Computed values

| Compound | Space group | System | Method | Result |
|---|---|---|---|---|
| ordered PtS0.25SeTe0.75 | Cm | +3.6% (001) biaxial strain | r2SCAN+D3(BJ) | cell parameter a 22.81 angstrom; lattice constant b 3.968 angstrom; cell length c 6.486 angstrom; D_calc 8.883 g/cc; avg. NN distance r_NN 2.537 angstrom; shortest bond length from Pt to its first coordination sphere 2.424 angstrom |
| HfZrGe2O8 | Pm | - | PBE | theoretical E_g (direct) 4.006 eV |